Calculated properties

Calculations on MgCu3B (#38) with MACE-MPA-0 (machine-learned potential) yield a volume per atom of 12.7 Å³/atom.

Calculations on GaAl3As3Sb (#156) (+2.4% (0001) biaxial strain) with GFN1-xTB (tight binding) yield a volume per atom of 24.0 Å³/atom.